| compound | space group | theory | result |
|---|---|---|---|
| Rb2NaPuBr5 | Cmc21 | r2SCAN+U | electrons per atom (filled shells, Br 4p) 5.6; band centre from the valence band top (filled shells, Br 4p) -4.82 eV |
| Ti₃PoCl₇ | P3m1 | r2SCAN+U+rVV10 | mean spins with what they induce (Ti) 1 μB |
| zirconium nickel bismuth antimonide Zr₃Ni₄Bi₂Sb₂ | I-42m | DFT-r2SCAN | distance to the next valence band 0.27 eV |
| YZnAl | P63/mmc | DFT-r2SCAN | states at the Fermi level 0.57 per eV per atom |
| K₃TaCl₂F₆ | P-3m1 | DFT-r2SCAN | electron density of states mass 16 m_e; effective density of conduction states at 300 K 1.6e+21 per cm³; distance to the next conduction band 0.03 eV; hole mass 17 m_e; hole density of states mass 19 m_e; effective density of valence states at 300 K 2.1e+21 per cm³ |
| LaBiO₂S | P2₁/m | DFT-r2SCAN | distance to the next valence band 0.13 eV |
| potassium calcium tin bromide K₂CaSnBr₆ | R3 | r2SCAN+rVV10 | mean Bader charge (K) 0.86 e; mean Bader charge (Ca) 1.56 e; mean Bader charge (Sn) 1.23 e; mean Bader charge (Br) -0.75 e |
| Ba3Sn9Bi2 | Immm | DFT-r2SCAN | plasma frequency 3.64 eV; rms Fermi velocity 6.00 ×10⁵ m/s; resistivity times mean free path 24.3 ×10⁻¹⁶ Ω m²; lowest plasma frequency 2.21 eV; highest plasma frequency 4.64 eV; resistivity times mean free path along best axis 15.7 ×10⁻¹⁶ Ω m² |